Calculated properties

Compound & Symmetry & Case & Method & Remark & Formation enthalpy [eV] \\
\hline
Na4MgSi2Se6 & C2 & neutral Se vacancy (site 1 of 3), 26-atom cell, from the pure elements & PBEsol & - & 2.6 \\
RbMg4Sb3 & #123 & Rb_i^{0} center, relative to the pure elements, supercell of 32 atoms & SCAN & doubtful: it includes the strain energy of another functional's geometry & 1.1 \\